{"compound": "Tb₂B₂C₃(100) surface", "space_group": "Cmmm", "system": "t_film = 6.6 Å", "method": "DFT (PBEsol)", "work function φ [eV]": 3.37}
{"compound": "Rh₂Sc₇Se₂", "system": "(010) surface slab, ~14 Å thick, indexed on the ordered crystal's axes, outermost Rh replaced by Co", "method": "r2SCAN meta-GGA", "work function φ [eV]": 3.93}
{"compound": "HfAuAg", "system": "(110) film, about 8 Å thick", "method": "v2-sregTM", "work function φ [eV]": 4.47}
{"compound": "Pd₈Pt(001) surface", "space_group": "I4/mmm", "system": "t_film = 5.8 Å", "method": "BEEF-vdW", "work function φ [eV]": 5.40}
{"compound": "Al₂MgBaSi(010) surface", "space_group": "Imm2", "system": "t_film = 9.2 Å", "method": "r2SCAN meta-GGA", "work function φ [eV]": 3.34}
{"compound": "ZnPt₅Co₄(110) surface", "space_group": "P4/mmm", "system": "t_film = 5.7 Å", "method": "r2SCAN+rVV10", "work function φ [eV]": 5.11}
{"compound": "Ni₃Co(100) surface", "space_group": "Imm2", "system": "t_film = 6.1 Å", "method": "HSE06 hybrid DFT", "remark": "doubtful: the run may have ended in a false, metastable or unconverged electronic or spin state", "work function φ [eV]": 4.33}
{"compound": "Al₂CuAg₂(0001) surface", "space_group": "R3̄m", "system": "t_film = 10.7 Å", "method": "HSE06 hybrid DFT", "remark": "doubtful", "work function φ [eV]": 4.58}
{"compound": "IrW", "system": "(110) surface slab, ~8 Å slab cut parallel to {100} of the cubic parent structure, with Ni occupying the outermost Ir sites", "method": "HSE12", "work function φ [eV]": 4.05}
{"compound": "La₂SbTe₃(100) surface", "space_group": "P4/nmm", "system": "t_film = 6.6 Å", "method": "r2SCAN meta-GGA", "work function φ [eV]": 4.18}
{"compound": "Sr2CuSi", "space_group": "R3m", "system": "(11-20) surface, 4.2 Å film", "method": "MS-B86bl", "work function φ [eV]": 2.50}
{"compound": "Y2ScCu3", "space_group": "P4/mmm", "system": "(101) surface, 9.6 Å film", "method": "r2SCAN meta-GGA", "work function φ [eV]": 3.49}
{"compound": "Co", "space_group": "Fm-3m", "system": "(111) surface, 6.0 Å film", "method": "DFT-LDA", "work function φ [eV]": 5.44, "measured": "Co (fcc, Fm-3m): work function 5 eV"}
{"compound": "Sm₂CN₂O₂", "system": "(112̄0) surface slab, ~10 Å thick", "method": "DFT (PBEsol)", "work function φ [eV]": 3.71}
{"compound": "FeV₃Hf₂(101̄0) surface", "space_group": "P6₃/mmc", "system": "t_film = 13.3 Å", "method": "HSE06 hybrid DFT", "work function φ [eV]": 3.43}
{"compound": "Al₆NiCo(112̄0) surface", "space_group": "R3m", "system": "t_film = 4.1 Å", "method": "DFT (PBEsol)", "work function φ [eV]": 4.26}